{"compound": "Ga6AlN2As5", "space_group": "Cm", "method": "TM", "computed band gap [eV]": 0.29}
{"compound": "Al4CoIr5", "space_group": "P4/mmm", "method": "SOGGA11", "DOS within ~0.2 eV of EF [states/eV per atom]": 0.490, "spin polarization near the Fermi level [%]": -56.77, "largest local spin magnetic moment μ_spin [μ_B]": 2.063}
{"compound": "YLuH2O2S2", "space_group": "Pm", "method": "HSE06+BSE", "reflectivity at 589 nm [%]": 15.85, "n(589 nm)": 2.323}
{"compound": "ZrTi2Nb6", "space_group": "C2/m", "method": "PET-OMat-S (machine-learned potential)", "enthalpy of formation [eV per atom]": 0.04}
{"compound": "BaSrRu2O6", "space_group": "Imm2", "method": "HSE06", "largest local spin magnetic moment μ_spin [μ_B]": 1.432}
{"compound": "GaNiSc", "space_group": "P-62m", "system": "uniaxial strain ε = -1.5% along [1-100]", "method": "r²SCAN", "average volume per atom [Å3/atom]": 15.4}
{"compound": "Mn3PdPt2", "space_group": "P3m1", "method": "r²SCAN", "remark": "not the ground state", "net magnetization [Bohr magnetons per atom]": 2.15}
{"compound": "CMn2", "space_group": "C2/m", "system": "spins up-down-up-down", "method": "PBEsol", "net magnetization [Bohr magnetons per atom]": 0.00}
{"compound": "AlCo4Ta3", "space_group": "P4/mmm", "method": "LDA", "DOS within ~0.2 eV of EF [states/eV per atom]": 0.681}
{"compound": "Pd2AgCu3", "space_group": "I4/mmm", "system": "I4/mmm order with 67% unlike pairs", "method": "vdW-DF", "computed band gap [eV]": 0.00}
{"compound": "N3PZn2", "space_group": "Cmc2_1", "system": "uniaxial strain ε = -2.4% along [100]", "method": "r²SCAN", "hole effective mass (harmonic mean over directions) [m₀]": 0.846, "strain energy Es [meV/atom]": 5.495, "σ (uniaxial, tension positive) [GPa]": -7.019}
{"compound": "CdHgSe2Te2Zn2", "space_group": "P1", "system": "constrained to the MgHgZn2Te2Se2 lattice", "method": "HSE06", "computed band gap [eV]": 1.29}
{"compound": "Cl7FeTe", "space_group": "P1", "system": "at 4 GPa", "method": "LDA", "remark": "doubtful", "me* [m₀]": 5.57}
{"compound": "ZrW2TaSi4", "space_group": "C2/m", "method": "PBEsol", "computed band gap [eV]": 0.00}
{"compound": "HfS3SeTi", "space_group": "Pm", "system": "(100) biaxial strain, ε∥ = +1.5%, ε⊥ = 0", "method": "r²SCAN+D3(BJ)", "computed Eg^dir [eV]": 0.620}
{"compound": "V2Pt3", "space_group": "Immm", "system": "+1.5% biaxial strain in the (100) plane", "method": "r²SCAN", "DOS within ~0.2 eV of EF [states/eV per atom]": 0.791, "strain energy Es [meV/atom]": 10.71, "average in-plane stress (σxx + σyy)/2 (tensile > 0) [GPa]": 7.790}
{"compound": "CoMn", "space_group": "P3m1", "system": "ε_biax = +2.4% in the (10-10) plane", "method": "PBEsol+DMFT", "maximum long-time d-shell magnetic moment in the paramagnetic phase [μ_B]": 0.672, "maximum equal-time d-shell moment [μ_B]": 2.157, "QP mass enhancement": 1.770}
{"compound": "SSe2TeZn4", "space_group": "Pmm2", "method": "r²SCAN", "computed band gap [eV]": 1.56}
{"compound": "Hf2Se6Ti", "space_group": "R-3", "system": "constrained to the Hf2ZrSe6 lattice", "method": "HSE06+D3", "average nearest-neighbor distance [Å]": 2.603, "average nearest-neighbor distance at the 6-coordinate Ti site [Å]": 2.584}
{"compound": "TiPdNi4", "space_group": "F-43m", "method": "PBEsol", "computed band gap [eV]": 0.00}
{"compound": "Ge2La4SSe", "space_group": "Imma", "system": "Imma-ordered, unlike-pair fraction 62%", "method": "PBEsol", "bulk modulus K [GPa]": 68}
{"compound": "Bi2SbZr3", "space_group": "Cmcm", "method": "HSE06", "DOS within ~0.4 eV of EF [states/eV per atom]": 0.450}
{"compound": "ordered Cs0.5K1.5S", "space_group": "Ibam", "method": "PBE0", "computed band gap [eV]": 3.78}
{"compound": "CoNiP", "space_group": "P4/nmm", "method": "r²SCAN", "min. optical phonon freq. at Γ (imag. as negative) [cm-1]": 97.07}